First-principles data

LDA gives beta-zinc oxalate a calculated widest gap near the Fermi level of 3.155 eV and a calculated gap between filled and empty levels of 3.155 eV.

HSE06+D3(BJ) gives a freestanding sheet of RaGa2Br6 (space group R3) (2 layers) (remark: doubtful) an ionization energy of 7.36 eV.